With HISS, we obtain for orthorhombic As4Ga3In (space group Pmm2) (remark: without LO-TO splitting) a top zone-centre optical mode of 278 cm^-1.
With DFT (r2SCAN), we obtain for tetragonal BaPdTe (space group I41md) a volume per atom of 29.6 Å³ per atom.
With hybrid DFT (HSE06), we obtain for orthorhombic Au5Ta (space group Cmmm) a volume per atom of 17.5 Å³ per atom.
Calculations on BeZnS2 (space group P-4m2) with mBEEF yield a mh* (harmonic average over directions) of 0.490 mₑ.
Calculations on rhombohedral Ga4InP5 (space group R3m) with hybrid DFT (HSE06) yield a calculated minimum direct band gap of 2.022 eV.
Calculations on trigonal Al3GaN4 (space group P3m1) (+1.5% [0001] uniaxial strain) with HSE06+BSE yield a refractive index at 589 nm including excitonic effects of 2.239.
With hybrid DFT (HSE06), we obtain for CuHg2BS4 (space group I-4) a unit cell dimension a of 5.459 angstrom, a c lattice constant of 10.37 angstrom, a density ρ of 6.489 g/cm^3, an average nearest-neighbour interatomic distance of 2.145 angstrom and a mean bond length at the Hg site for 4-fold coordination of 2.568 angstrom.
With hybrid DFT (HSE06), we obtain for orthorhombic AsLa2Ni2P (space group Amm2) a volume per atom of 19.7 Å³ per atom.
With HSEsol, we obtain for Y5Si2O12 (space group C2/m) a volume per atom of 11.8 Å³ per atom.
With DFT (PBEsol), we obtain for Mg2CuN2 (space group C2/m) a volume per atom of 12.4 Å³ per atom.
Calculations on monoclinic AlCl4SeTa (space group C2) (using the TaGaSeCl4 cell parameters) with DFT (r2SCAN) yield a wavenumber of the lowest-lying optical phonon at the Brillouin zone centre (negative if imaginary) of -73.43 cm^-1.
With DFT (r2SCAN), we obtain for tetragonal GeTaTi (space group I4/mmm) (remark: without LO-TO splitting) a top zone-centre optical mode of 392 cm^-1.
Calculations on TaPt (space group Cmcm) with rMS-RPBEl yield a formation energy per atom of -0.61 eV/atom.
Calculations on orthorhombic AgAuBaSe2 (space group Cmme) (using the BaAgAuS2 cell parameters) with B1WC yield a calculated minimum direct band gap of 1.408 eV.
With PET-OMAD-S (machine-learned potential), we obtain for trigonal Be8O7Se (space group P3m1) a polycrystalline shear wave velocity of 5.826 km s⁻¹ and an elastic-constant Debye temperature TD of 960.9 K.
Calculations on CdCu2O3 (space group Pmmn) with BEEF-vdW yield a D(E) averaged from about 0.4 eV below to about 0.4 eV above EF of 0.326 states/eV per atom.
With optB88-vdW, we obtain for tetragonal BaGe3Pd (space group I4mm) (remark: without LO-TO splitting) a top zone-centre optical mode of 181 cm^-1.
With PBEsol+DMFT, we obtain for orthorhombic CCrN2Nb2 (space group Immm) ((010) in-plane biaxial strain of -1.5%) a maximum PM-phase persistent d-shell moment of 2.105 μB and a largest instantaneous d-shell magnetic moment of 2.629 μB.
Calculations on orthorhombic Sc2Se2Te (space group Immm) (at a pressure of 4 GPa) with PBEsol on HSE06 bands + spin-orbit coupling yield an electron mobility averaged over all directions at room temperature of 87.64 cm² V⁻¹ s⁻¹ and a one-third of the trace of the hole mobility tensor at room temperature of 307.6 cm² V⁻¹ s⁻¹.
Calculations on RbMg4P3 (space group P4/mmm) with hybrid DFT (HSE06) (remark: doubtful: it includes the strain energy of another functional's geometry) yield a formation energy per atom of -0.73 eV/atom.
With MACE-MPA-0 (machine-learned potential), we obtain for cubic Cs2H6KRh (space group Fm-3m) a speed of sound (longitudinal, polycrystalline) of 3.390 km s⁻¹, a polycrystalline shear wave velocity of 1.767 km s⁻¹ and an elastic-constant Debye temperature TD of 228.0 K.
Calculations on trigonal GaIn2Te3 (space group P-3m1) with DFT (r2SCAN) yield a unit cell dimension a of 4.321 angstrom, a c lattice constant of 10.64 angstrom, a density ρ of 6.586 g/cm^3, an average nearest-neighbour interatomic distance of 3.047 angstrom, a min. In–1NN distance of 3.050 angstrom and a longest In–neighbour distance in the first coordination sphere of 3.107 angstrom.
With hybrid DFT (HSE06), we obtain for PtSi2 (space group Cmce) (on the lattice of NiSi2) a D(E) averaged from about 0.4 eV below to about 0.4 eV above EF of 0.181 states/eV per atom.
Calculations on monoclinic ClCsKO2 (space group Cm) (using the CsRbO2Cl cell parameters) with HSEsol+SOC yield a D(E) averaged from about 0.2 eV below to about 0.2 eV above EF of 0.853 states/eV per atom.